First-principles data

C6H14F2N2O10Sn2 (space group P-1), at 3 GPa
functional: GLLB-SC
remark: doubtful
me*: 3.48 m₀

GaIn3SSe3 (space group Cm), ε_biax = +1% in the (100) plane
functional: rev-vdW-DF2
remark: doubtful: the gap is so narrow that the bands may be inverted
me*: 0.06 m₀

C3I3N3 (space group R-3c), at 4.5 GPa
functional: r2SCAN+D3(BJ)
me*: 0.83 m₀

C12H14Cl4N4O2Pt (space group P-1), at 6 GPa
functional: HSE06+D3(BJ)
me*: 2.34 m₀

BeMg3S2Se2 (space group R3m), ε_biax = -1.5% in the (10-10) plane
functional: DFT (r2SCAN)
me*: 0.28 m₀

I4SW (space group P-1)
functional: HSE06+D3(BJ)
remark: doubtful
me*: 2.08 m₀

C12O12Ru4S4 (space group I-43m), at 3 GPa
functional: r2SCAN+rVV10
me*: 2.49 m₀

C9H5N (space group P-1), at 2 GPa
functional: HISS
remark: doubtful
me*: 2.29 m₀

C6H6F8O6 (space group C2/c), at 1 GPa
functional: r2SCAN+D3(BJ)
me*: 2.95 m₀

C3S8 (space group P-1)
functional: GAM
me*: 2.28 m₀

wurtz-stannite AgCd2GaS4, -2.4% strain applied along the [001] axis
functional: DFT-PBEsol
me*: 0.13 m₀

Al4As4InSb (space group I-4m2), ε_biax = +2.4% in the (001) plane
functional: DFT (r2SCAN)
me*: 0.13 m₀

C10H6Cl2N2S2 (space group P-1), at 3 GPa
functional: r2SCAN+rVV10
me*: 0.76 m₀

Mg2HgZnSeTe3 (space group Amm2)
functional: DFT (r2SCAN)
me*: 0.11 m₀

monoclinic FeNbO4 (space group P2/c), +1% biaxial strain in the (001) plane
functional: DFT-PBEsol
remark: doubtful: the gap is so narrow that the bands may be inverted
me*: 2.55 m₀

BrFSn (space group P21/m)
functional: DFT (LDA)
me*: 0.29 m₀

Na2InBiI6 (space group R3)
functional: GLLB-SC
me*: 0.88 m₀

Cd3PbS4 (space group Pm)
functional: LAK
me*: 0.31 m₀

Hg2Pb3Te6Zn (space group Cm)
functional: DFT-PBEsol
me*: 0.32 m₀

zinc telluride, shear strain of +2.4% between the [110] and [001] directions
functional: DFT-PBEsol
me*: 0.08 m₀
observed: unstrained ZnTe (cubic, F-43m): electron mass 0.122 m_e

O3SnTi (space group Amm2)
functional: MS2
me*: 0.91 m₀

N2OSe3 (space group Cc)
functional: r2SCAN+D3(BJ)
remark: doubtful
me*: 2.73 m₀

CdO8S2Sr (space group R-3), with the lattice vectors of SrMgS2O8
functional: DFT (r2SCAN)
me*: 0.60 m₀

S2Se2Te2W3 (space group P3m1), at 1.5 GPa
functional: r2SCAN+D3(BJ)
me*: 0.58 m₀